First-principles data

Compound & Case & Functional & Remark & Et − Ev (0/-1), a-Al₂O₃ [eV] & Separation between the amorphous Al₂O₃ conduction-band edge and the 0/-1 trap level, EC − Et [eV] & Et − Ev (0/-1), a-SiO₂ [eV] & Separation between the amorphous SiO₂ conduction-band edge and the 0/-1 trap level, EC − Et [eV] & Et − Ev (-1/-2), a-Al₂O₃ [eV] & Separation between the amorphous Al₂O₃ conduction-band edge and the -1/-2 trap level, EC − Et [eV] \\
\hline
interstitial O near the interface of amorphous Al2O3 on amorphous SiO2 & 0.3 Å into the amorphous SiO2 from interface 2, bonded to 1 Al + 1 O + 1 Si at charge 0, bonded to 3 Al at charge -2 & hybrid DFT (HSE06) & one site in one model; a metastable level; its depth differs with its charge; this method missed its lab check & 2.20 & 3.24 & 2.68 & 4.79 & 1.62 & 3.82 \\